Calculated properties

InGaZnO4 in a low-density amorphous state at 5.24 g/cm³, Zn atom (neighbours O at 1.97, 1.98, 2.11 and 2.31 Å; H at 1.74 Å; nearest metal Ga at 2.78 Å; 1.74 Å from the defect) at an O vacancy holding one H (charge +1; as H on metal; the missing O was bonded to 1 In and 2 Zn; nearest metals Zn at 1.8 Å, In at 2.2 Å, Zn at 2.9 Å, Ga at 3.1 Å and Ga at 3.2 Å) / LAK ΔSCF on r2SCAN geometries (remark: not checked against measurements; a learned potential made the glass; without the cell's charged background, about 0.2 eV higher per unit of positive charge) / E_B(Zn 2p) − ⟨E_B(Zn 2p, defect-free film)⟩: 0.29 eV